tetragonal FePd₂LiO₄ (P4/nmm) was studied in r2SCAN meta-GGA, where its largest on-site spin moment equals 3.940 μ_B. orthorhombic ScB₂P₃ (Cmcm) was studied in rev-vdW-DF2, where its V/N equals 14.1 Å³ per atom. CuAu-I ordered In₀.₅Ga₀.₅As (P-4m2) was studied in PET-OMat-S (machine-learned potential) (remark: without LO-TO splitting), where its maximum zone-center phonon frequency (no LO-TO splitting) equals 229 cm-1. orthorhombic Si₄C₃Ge (Amm2) was studied in DFT (PBEsol), where its ΔH_f equals 0.18 eV per atom. monoclinic WNbAsP₃ (Cm) (+2.4% biaxial (001) strain at constant perpendicular cell length) was studied in revPBE, where its computed E_g equals 0.00 eV. Within DFT (PBEsol), orthorhombic InVLu (Fmm2) is found to have a ΔH_f of 0.03 eV per atom. Ga4SnO8 (C2/m) was studied in MACE-MPA-0 (machine-learned potential) (remark: without LO-TO splitting), where its maximum zone-center phonon frequency (no LO-TO splitting) equals 708 cm-1. As measured, unstrained Ga2HgSe4 (thiogallate, I-4) has a smallest direct gap of 1.95 eV (300 K, optical). defect chalcopyrite Ga₂HgSe₄ (I-4) (under biaxial strain of -1% in the (110) plane) was studied in GLLB-SC, where its computed lowest direct band-gap energy E_dir equals 1.803 eV.